First-principles data

Formula; System; Functional; Remark; Result
α-cristobalite SiO2(101) with 4.9 single silanols per nm²; "reaction O-VO(OiPr)2* + H → O-VO(OiPr)(OCMe2)* + H2 (hydrogen abstraction by a radical; following O-H* + VO(OiPr)3 → O-VO(OiPr)2* + iPrOH; the grafted V is bonded to one O of the surface), 1.63 nm² cell"; transition-state theory on ωB97M-V//r2SCAN+rVV10; not checked against measurements; "log10(rate/s⁻¹) per free site from the gas at 1 Torr, 100 °C 2.9; log10(rate/s⁻¹) per free site from the gas at 1 Torr, 200 °C 3.4; log10(rate/s⁻¹) per free site from the gas at 1 Torr, 300 °C 3.8; log10(rate/s⁻¹) per free site from the gas at 1 Torr, 400 °C 4.1"
Ge(111) with a monolayer of H (one on each outermost Ge atom); "etch step (*Ge)2GeBr2 + HBr(g) → (*Ge)GeBr3 + *GeH (HBr breaking the Ge-Ge back bond; once the site has reacted with 1 HBr), periodic slab with a lateral area of 1.25 nm²"; transition-state theory on HSE06-D3(BJ)//r2SCAN+rVV10; r2SCAN+rVV10 missed its lab check on barriers; "log10(r/s⁻¹) for barrier crossing per vacant site from the gas at 1 Torr and 25 °C -21.7; log10(r/s⁻¹) for barrier crossing per vacant site from the gas at 1 Torr and 250 °C -10.9; log10(r/s⁻¹) for barrier crossing per vacant site from the gas at 1 Torr and 600 °C -5.1; log10 of the forward rate constant (s⁻¹) at 25 °C, starting from the adsorbed reactant -17.1; log10 of the forward rate constant (s⁻¹) at 250 °C, starting from the adsorbed reactant -4.3; log10 of the forward rate constant (s⁻¹) at 600 °C, starting from the adsorbed reactant 2.6"
(2×1)-reconstructed Si₀.₅Ge₀.₅(100) surface with each dimer atom capped by a single hydrogen atom; reaction Si-H* + AlCl3 → Si-AlCl2* + HCl (ligand exchange on a hydrogen-ended surface), 1.22 nm² slab cell; transition-state theory on RPBE//r2SCAN+rVV10; "not checked against measurements; one random arrangement of the alloy"; "log10(rate/s⁻¹) per free site from the gas at 1 Torr, 100 °C -18.0; log10(rate/s⁻¹) per free site from the gas at 1 Torr, 200 °C -13.8; log10(rate/s⁻¹) per free site from the gas at 1 Torr, 300 °C -11.0; log10(rate/s⁻¹) per free site from the gas at 1 Torr, 400 °C -9.0"
β-Si₃N₄(0001) substrate with reactive-site densities of 6.0 NH₂/nm² and 6.0 NH/nm²; "reaction N-SiH2(NHtBu)* + NH2 → N-SiH2(NH2)* + NHtBu (ligand's substitution by a radical; following N-H* + SiH2(NHtBu)2 → N-SiH2(NHtBu)* + tBuNH2; the grafted Si is bonded to one NH of the surface), 1.50 nm² slab cell"; transition-state theory on RPBE//r2SCAN+rVV10; "not checked against measurements; a barrierless path may exist"; "log10(rate/s⁻¹) per free site from the gas at 1 Torr, 100 °C -1.3; log10(rate/s⁻¹) per free site from the gas at 1 Torr, 200 °C -0.6; log10(rate/s⁻¹) per free site from the gas at 1 Torr, 300 °C -0.1; log10(rate/s⁻¹) per free site from the gas at 1 Torr, 400 °C 0.3"
(100) silicon with a 2×1 dimer reconstruction and every dimer atom singly F-terminated; "etch step F2(g) → F (on a further Si) + F (on the site's neighbour Si and the site's own Si), with the surface's Si-Si (the named bond) parted (the first reaction of F2 near the Si-Si back bond of (*Si)2(*SiF)SiF; biaxially strained by -2%), periodic slab with a lateral area of 1.14 nm²"; transition-state theory on rev-vdW-DF2//r2SCAN+rVV10; "r2SCAN+rVV10 missed its lab check on barriers; another bond may react more easily"; log10(r/s⁻¹) for barrier crossing per vacant site from the gas at 1 Torr and 600 °C 4.6